First-principles data

MS0 run on BaNiCu2 [R3m], (11-20) surface, 10.4 Å film finished: electron work function = 2.61 eV
GGA-PBEsol run on orthorhombic ZnIr3 (100) surface [Imm2, No. 44], film thickness 5.4 Å finished: electron work function = 4.97 eV